Calculated properties

tantalum diselenide (TaSe<sub>2</sub>), nanosheet, keeping the TaS<sub>2</sub> lattice by PET-OMAD-S (machine-learned potential) -> frequency of the lowest Γ-point optical mode (negative values denote imaginary frequencies) 152.5 cm^-1
orthorhombic WMoPtSi<sub>3</sub> (space group Amm2) by MACE-MPA-0 (machine-learned potential) -> frequency of the lowest Γ-point optical mode (negative values denote imaginary frequencies) 72.10 cm^-1
cubic aluminum arsenide, -1.5% (110) biaxial strain by PBEsol -> frequency of the lowest Γ-point optical mode (negative values denote imaginary frequencies) 359.6 cm^-1, average ε<sub>∞</sub> 9.456; vs experiment: unstrained AlAs (zinc-blende, F-43m): electronic permittivity 8.2
CdCl2-type nickel dichloride, -2% (0001) biaxial strain by PBE+D3(BJ) -> frequency of the lowest Γ-point optical mode (negative values denote imaginary frequencies) 170.8 cm^-1
rhombohedral GaLuO<sub>3</sub> (space group R-3) by PBEsol -> frequency of the lowest Γ-point optical mode (negative values denote imaginary frequencies) 120.1 cm^-1
tetragonal rutile stannic oxide, uniaxial [001] strain of -1.5% by rigid-ion Morse (force field) -> frequency of the lowest Γ-point optical mode (negative values denote imaginary frequencies) 170.3 cm^-1
marcasite iron disulphide (space group Pnnm) by PET-MAD-S 1.6+D3(BJ) (machine-learned potential) -> frequency of the lowest Γ-point optical mode (negative values denote imaginary frequencies) 201.3 cm^-1
Sb5Al3P4As4 (space group P1) by PBEsol -> frequency of the lowest Γ-point optical mode (negative values denote imaginary frequencies) 41.10 cm^-1